First-principles data

| crystal | space group | case | method | result |
|---|---|---|---|---|
| Sr2MnSi2O7 | P-421m | - | r2SCAN | calculated electronic band gap 2.7 eV |
| Al4Cu4MoO32S7(021) slab | Cm | - | r2SCAN | surface formation energy 0.5 J m⁻² |
| Hf2N2O | P1 | potassium interstitial (K_i) | r²SCAN, against HSE06's band edges | donor level below the CBM 0.33 eV; deepest defect transition level, from the nearer of the VBM and CBM 0.33 eV |
| TlPd2Se3 | P-3m1 | - | PBEsol | G 19 GPa; E-modulus 49 GPa |